{"compound": "CO adsorbed on the Ir(211) surface with 9.1 preadsorbed CO per nm²", "system": "slab area 1.09 × 10⁻¹⁴ cm² per cell", "method": "rev-vdW-DF2", "shortest bond from adsorbate C to surface Ir [Å]": 1.86, "C-O bond length within the adsorbate [Å]": 1.16}